r²SCAN+rVV10 gives Sc3In3ZrSe8 [R-3m] a mean phonon frequency (Sc) of 196 cm-1, a mean phonon frequency (In) of 54 cm-1, a mean phonon frequency (Zr) of 147 cm-1 and a mean phonon frequency (Se) of 134 cm-1.